First-principles data

With perturbation theory (r2SCAN), we obtain for CoTaGe (No. 216) (temperature: 300, bands: hse06, carriers: holes, doping: 19) an ε$_∞$ (AMSET input) of 18.2.